Calculations on a neutral N vacancy defect (next to 6 Mo) in Mo3TiC2N2 (No. 156) (32-atom supercell) with GGA-PBEsol yield a density of states within about 0.4 eV of the Fermi level of 0.517 states/eV per atom, a spin polarisation near the Fermi level of -0.92 %, a net spin moment of the cell of 1.946 μB and a largest spin moment on one atom of 0.260 μB. With HSE, we obtain for a neutral Co-on-Pt antisite in PtCoFe2B2 (No. 42) (36-atom supercell) a density of states within about 0.4 eV of the Fermi level of 0.300 states/eV per atom, a spin polarisation near the Fermi level of -32.59 %, a net spin moment of the cell of 42.81 μB and a largest spin moment on one atom of 2.938 μB. Calculations on InFe2Hf3 (No. 123) with MS-B86bl yield a density of states within about 0.4 eV of the Fermi level of 0.505 states/eV per atom. With HSE12s, we obtain for In5LiPr (No. 123) a density of states within about 0.4 eV of the Fermi level of 0.330 states/eV per atom, a spin polarisation near the Fermi level of -3.64 % and a largest spin moment on one atom of 2.039 μB.